First-principles data

Within PET-OMat-S (machine-learned potential), CdSnSTe [Cm] is found to have an E_f of -0.3 eV/atom.
Within GGA-PBEsol, KLiTe [P6₃/mmc] is found to have an E_f of -1.0 eV/atom.
CdZn4S2Se3 [R3m] was studied in MACE-MPA-0+D3(BJ) (machine-learned potential), where its E_f equals -0.7 eV/atom.
Mg₂LaCu [F4̄3m] was studied in r2SCAN meta-GGA, where its E_f equals -0.1 eV/atom.